Computed values

In2TeSe [R3m, #160], sheet, 1 layer
functional: PBEsol+D3(BJ)
remark: doubtful
electron affinity χ: 4.13 eV

Hf4S3Se5 [Cm], sheet, 1 layer
functional: HSE06@PBE
electron affinity χ: 4.66 eV

magnesium sulfide, (001) film, about 10 Å thick, with Ca for the outermost Mg
functional: DFT-r2SCAN
electron affinity χ: 1.69 eV

CsCNS, (100) film, about 8 Å thick
functional: PBE+D3(BJ)
electron affinity χ: 1.36 eV